Computed values

formula	system	theory	reacting C···H separation at the transition state [Å]	reacting H···Ru separation at the transition state [Å]	reacting C···Ru separation at the transition state [Å]
bare Ru(0001)	reaction Ru(EtCp)2 → C14H17Ru* + H* (by C-H scission; Ru(EtCp)2 = bis(ethylcyclopentadienyl)ruthenium) at a full inhibitor layer of trimethylamine (bound by NMe3 → C3H8N* + ½ H2; 3.2 per nm²), less one molecule per cell,, 1.57 nm² cell	r2SCAN+rVV10	1.48	1.70	2.14